DFT results

We ran r2SCAN+rVV10 on tetragonal Mg10Sb2Te7 (100) (space group I-4m2, #119) and found that its surface energy is 0.6 J/m2.
When tetragonal Cu2O4Si (001) (space group I41/amd, #141) is calculated with r2SCAN+U, the surface energy is 1.3 J/m2.
We ran r²SCAN on the (111) surface plane of tetragonal YHfAg6 intermetallic (space group P4mm, #99) and found that its surface energy is 1.2 J/m2.
We ran r²SCAN on cubic As7Ga32IrP24 (211) (space group P-43m, #215) and found that its surface energy is 1.1 J/m2.
When hexagonal scandium cobalt telluride Sc6CoTe2 (21-30) (space group P-62m, #189) is calculated with r2SCAN+rVV10, the surface energy is 1.1 J/m2.
When orthorhombic lanthanum ferrite (121) is calculated with r2SCAN+U (remark: perhaps lowered by a distortion), the surface energy is 1.1 J/m2.
We ran r²SCAN on the (012) surface of Co16Si7BP8 (space group P1) (no spin) and found that its surface energy is 2.2 J/m2.
When monoclinic Cs3HgInS3Te (10-1) (space group P21/c, #14) is calculated with r²SCAN, the surface energy is 0.1 J/m2.